Q: What does r2SCAN give for cubic ScNi4Sb in F-43m?
A: The distance between nearest nickel atoms is 2.41 angstrom, the first-neighbor distance r(Ni–Sb) is 2.84 angstrom and the first-neighbor distance r(Sc–Ni) is 2.84 angstrom.